[HISS] H_i close to the Ge(001)–GeO₂ boundary, 0.1 Å into the Ge from interface 2, bonded to 1 O at charge +1, bonded to 1 O at charge -1 (remark: one site in one model; one charge is only metastable; the H stays a proton, with its electrons on the stack's own atoms; the same calculation in HSE06 missed its lab check): +1/0 CTL with respect to the VBM of Ge = 1.08 eV